## Ag with 0.3% Sb, 25 nm grains and Σ5(310) boundaries
PBE saddles and defect formation energies, linear in coverage results
Ea(Ag) at the annealed GB coverage: 0.491 eV